DFT results

Compound & Symmetry & Method & Formation energy [eV/atom] & experiment \\
\hline
hexagonal SiC & P-6m2 & PBEsol & 1.0 & SiC (phase not stated): formation enthalpy = -65.3 kJ/mol (298 K) \\